Within BEEF-vdW, BaSrLa2Co4O10 (space group I4/mmm) (remark: doubtful: it includes the strain energy of another functional's geometry) is found to have an energy relative to the composition-weighted average of BaLaCo2O5 and SrLaCo2O5 in their P4/mmm forms of 3.718 meV per atom.